Computed values

Q: What does r2SCAN with the gap of HSE06, with independent particles give for MgVO3 in Cmcm?
A: The k (film, λ = 248 nm) is 0.19 and the thin-film refractive index (n) at λ = 248 nm is 1.78.

Q: What does r2SCAN, with independent particles give for ThIr3B2 in P6/mmm?
A: The k (film, λ = 248 nm) is 2.11 and the thin-film refractive index (n) at λ = 248 nm is 2.34.